DFT results

Formula	Space group	System	Method	Remark	Result
trigonal WSiC2	P3m1, trigonal	-	revTPSS	doubtful: it includes the strain energy of another functional's geometry	ΔH_f 0.3 eV atom⁻¹
CuAu-I GaAlAs2	-	-1.2% (110) biaxial strain	DFT-r2SCAN	-	calculated band gap E_g 1.4 eV